compound & space group & case & functional & remark & result \\
\hline
ZnMgSSe & Pmm2 & +2% (001) biaxial strain, out-of-plane dimension fixed & PBEsol & - & E_strained − E_unstrained 6.104 meV/atom; average in-plane stress (tensile positive) 2.414 GPa \\
Sn6Si3Ge & R3m & +1% [11-20] uniaxial strain, lateral dimensions fixed & PBEsol & - & E_strained − E_unstrained 0.899 meV/atom; uniaxial tensile stress (negative in compression) 0.991 GPa \\
ZrCu2P2 & P-3m1 & +3% uniaxial deformation along [0001] & PET-OMat-S (machine-learned potential) & - & E_strained − E_unstrained 6.092 meV/atom; uniaxial tensile stress (negative in compression) 4.177 GPa \\
Rb3RhH6 & Fm-3m & -2.4% uniaxial strain along [110], other dimensions held & WC & - & E_strained − E_unstrained 1.363 meV/atom; uniaxial tensile stress (negative in compression) -1.146 GPa \\
Cs3FrBr4 & Cmmm & under biaxial strain of -0.75% in the (010) plane & r2SCAN & - & E_strained − E_unstrained 0.575 meV/atom; average in-plane stress (tensile positive) -0.252 GPa \\
Mg2ScPd3 & P4/mmm & +3% uniaxial strain along [110], other dimensions held & PET-OMAD-S (machine-learned potential) & - & E_strained − E_unstrained 7.070 meV/atom; uniaxial tensile stress (negative in compression) 4.525 GPa \\
Sn3TeSe8 & R-3m & sheared by +1.5% between the [11-20] and [0001] axes & HSE06+D3(BJ) & - & E_strained − E_unstrained 0.223 meV/atom; shearing stress 0.192 GPa \\
cubic BaSi2 & - & +1.5% [001] uniaxial strain, lateral dimensions fixed & r2SCAN & - & E_strained − E_unstrained 1.652 meV/atom; uniaxial tensile stress (negative in compression) 1.353 GPa \\
AuAgCl4 & C2/c & under biaxial strain of +1% in the (001) plane & rVV10 & - & E_strained − E_unstrained 0.283 meV/atom; average in-plane stress (tensile positive) 0.181 GPa \\
CsHO & Cmc21 & +1.5% biaxial strain in the (001) plane & MACE-MPA-0 (machine-learned potential) & - & E_strained − E_unstrained 0.460 meV/atom; average in-plane stress (tensile positive) 0.252 GPa \\
SnKFI2 & P21/m & under biaxial strain of +1.5% in the (001) plane & SevenNet-l3i5+D3(BJ) (machine-learned potential) & doubtful: it relaxed to a cell whose proportions differ from the given one's by over 8% & E_strained − E_unstrained 0.799 meV/atom; average in-plane stress (tensile positive) 0.259 GPa \\
GaIn4As3Sb2 & R3m & under biaxial strain of +1% in the (11-20) plane & r2SCAN+rVV10 & - & E_strained − E_unstrained 1.667 meV/atom; average in-plane stress (tensile positive) 0.960 GPa \\
Al2InScN4 & R-3m & under biaxial strain of -3.6% in the (0001) plane & PBEsol & - & E_strained − E_unstrained 48.33 meV/atom; average in-plane stress (tensile positive) -22.44 GPa \\
Ga6InP7 & R3m & +2% (0001) biaxial strain, out-of-plane dimension fixed & GFN1-xTB (tight binding) & - & E_strained − E_unstrained 9.122 meV/atom; average in-plane stress (tensile positive) 3.050 GPa \\
Li3ClI2 & Imm2 & +1.5% biaxial strain in the (001) plane & PBEsol & - & E_strained − E_unstrained 0.503 meV/atom; average in-plane stress (tensile positive) 0.190 GPa \\
MgWRh2 & P4/mmm & +4.5% biaxial strain in the (100) plane & PET-OMAD-S (machine-learned potential) & - & E_strained − E_unstrained 56.54 meV/atom; average in-plane stress (tensile positive) 12.56 GPa \\
KNa4CuO2Se & P4/mmm & -3% uniaxial strain along [001] & LDA & - & E_strained − E_unstrained 6.393 meV/atom; uniaxial tensile stress (negative in compression) -3.639 GPa \\
Na2LaBiTeS3 & Pm & -0.5% uniaxial strain along [001] & MACE-MPA-0+D3(BJ) (machine-learned potential) & - & E_strained − E_unstrained 0.112 meV/atom; uniaxial tensile stress (negative in compression) -0.276 GPa \\
CuSr2O3 & Immm & under biaxial strain of +2.4% in the (001) plane & SevenNet-0 (machine-learned potential) & - & E_strained − E_unstrained 8.034 meV/atom; average in-plane stress (tensile positive) 3.456 GPa \\
SnGe3 & P-4m2 & under biaxial strain of +1% in the (001) plane & GFN1-xTB (tight binding) & - & E_strained − E_unstrained 1.419 meV/atom; average in-plane stress (tensile positive) 0.835 GPa \\
NbLiO2 & P63/mmc & -2% uniaxial deformation along [11-20] & r2SCAN+D3(BJ)-ATM & - & E_strained − E_unstrained 5.202 meV/atom; uniaxial tensile stress (negative in compression) -8.953 GPa \\
Ge2STe & Cm & +1% biaxial strain in the (100) plane & LDA & - & E_strained − E_unstrained 1.455 meV/atom; average in-plane stress (tensile positive) 1.066 GPa \\
MnCo2Al & Fm-3m & +2.4% biaxial strain in the (111) plane, other dimensions held & CHGNet 0.3.0 (machine-learned potential) & - & E_strained − E_unstrained 16.39 meV/atom; average in-plane stress (tensile positive) 8.490 GPa \\
YBS3 & C2/m & +0.75% biaxial strain in the (001) plane & PBEsol & - & E_strained − E_unstrained 0.815 meV/atom; average in-plane stress (tensile positive) 0.994 GPa \\